DFT results

CdTe [Pnma], (010) facet, 9.5 Å thick film / HSE06 / average nearest-neighbor distance 2.792 Å / geometric slab thickness excluding atomic radii 7.737 Å / shortest interatomic distance 2.731 Å
Ca2IrNiO6 [C2/m], ruthenium-on-iridium substitution (Ru(Ir)), 1 of 4 replaced / PBEsol (remark: doubtful) / substitution energy -1.0 eV
KVS2O8 [R-3], neutral oxygen interstitial (O(i)), pure-element reservoirs, 36-atom supercell / HSE06 (remark: doubtful: it includes the strain energy of another functional's geometry) / energy of formation 1.8 eV
Y3IrNi2Al3 [P-62m], (10-10) facet, 6.0 Å thick film / r2SCAN+rVV10 / surface energy γ 1.7 J m⁻²
Ca2InGaN2 [P4mm], cadmium-on-gallium substitution (Cd(Ga)), 1 of 4 replaced / v2-sregTM (remark: doubtful) / density of states N(E) averaged over approximately E_F ± 0.4 eV 0.183 states/eV per atom
Sc6Au5Ag, (010) film, about 7 Å thick ({110} on the underlying cubic axes), with Li for the outermost Au / r2SCAN / density of states N(E) averaged over approximately E_F ± 0.2 eV 1.288 states/eV per atom
zincblende BP, (110) facet, 9.6 Å thick film / LDA (remark: doubtful: it includes the strain energy of another functional's geometry) / surface energy γ 2.3 J m⁻²
In3Te [R-3m], neutral hydrogen interstitial defect (H(i)), pure-element reservoirs, 28-atom supercell / BEEF-vdW (remark: doubtful: it includes the strain energy of another functional's geometry) / energy of formation 1.1 eV
Cu2SnBr6 [R-3], sheet, 3 layers / HSE06+D3 / computed smallest direct gap 1.667 eV
Ag2Ti2HfS6 [P-31m] / MACE-MPA-0 (machine-learned potential) / elastic stiffness c44 2.84 GPa / Poisson's ratio (Voigt–Reuss–Hill average) 0.409
CrRh2Sb [I4/mmm], molybdenum-on-chromium substitution (Mo(Cr)), 1 of 8 replaced / r2SCAN / density of states N(E) averaged over approximately E_F ± 0.4 eV 0.551 states/eV per atom / spin polarisation in the vicinity of the Fermi level 6.29 % / net spin magnetization integrated over the cell 0.914 μ_B / highest spin magnetic moment among all atomic sites 3.535 μ_B
ZrSnS2Se2 [Pmn21], free-standing 2D crystal, 2 monolayers / rVV10 / ionization potential (IP) 6.3 eV
Li6PO5Br [F-43m], neutral bromine vacancy (V(Br)), pure-element reservoirs, 52-atom supercell / SevenNet-l3i5 (machine-learned potential) / energy of formation 3.4 eV
Ti2MnIn [P4/mmm] / r2SCAN / computed E_gap 0.0 eV
Pd4Au4Ag [I4/mmm] / PET-MAD-S 1.6 (machine-learned potential) / frequency of the lowest Γ-point optical mode (negative values denote imaginary frequencies) 73.17 cm⁻¹
Zn2SiO4 [I-42m], (100) facet, 4.7 Å thick film / r2SCAN / ionization potential (IP) 7.9 eV
Ga3N2P [P3m1], (11-20) facet, 6.8 Å thick film / HSE12 / conduction band minimum below the vacuum level 3.7 eV
B11 TiAu [P4/nmm], (100) surface, 6.6 Å film / HISS / computed E_gap 0.0 eV
Ba2Sr3Pd [Immm], (010) facet, 11.9 Å thick film / rev-vdW-DF2 / density of states N(E) averaged over approximately E_F ± 0.2 eV 0.922 states/eV per atom
ZnPSeS2, sheet / HLE16 / conduction band minimum below the vacuum level 5.1 eV
MgZr4Cu [P4/mmm] / MACE-MPA-0 (machine-learned potential) / cell volume per atom 21 A^3/atom
B19 WIr, (001) facet, 9.6 Å thick film / LDA / work function φ 5.4 eV
Rh3Pt7 [C2/m], (100) facet, 13.7 Å thick film / r2SCAN+SOC / work function φ 4.9 eV
MnPd8 [I4/mmm] / mBEEF / density of states N(E) averaged over approximately E_F ± 0.2 eV 0.789 states/eV per atom / spin polarisation in the vicinity of the Fermi level -24.98 % / highest spin magnetic moment among all atomic sites 4.190 μ_B